Calculated properties

When La3Au3AsP2H3 [R3, rhombohedral] is calculated with r2SCAN, the hole eff. mass (directional harmonic avg.) is 0.250 m_0, the Voigt–Reuss–Hill shear modulus is 47.96 GPa, the Young's modulus (Voigt–Reuss–Hill average) is 121.6 GPa, the C11 is 182.2 GPa and the C12 is 65.75 GPa.

When Al4GeSb2Se [I-42m, tetragonal] is calculated with PBEsol, the hole eff. mass (directional harmonic avg.) is 0.195 m_0, the Voigt–Reuss–Hill shear modulus is 29.50 GPa, the Young's modulus (Voigt–Reuss–Hill average) is 75.26 GPa, the C11 is 82.41 GPa and the C12 is 43.19 GPa.